Calculated properties

a collision-limit estimate on PBE0-D3(BJ) predicts that the gas-phase reaction YCl2(SH) → YCl2 + SH (remark: not checked against measurements) has a log10 k∞ (s⁻¹), upper bound, 200 °C of -25.6, a log10 k∞ (s⁻¹), upper bound, 300 °C of -18.1 and a log10 k∞ (s⁻¹), upper bound, 400 °C of -12.9.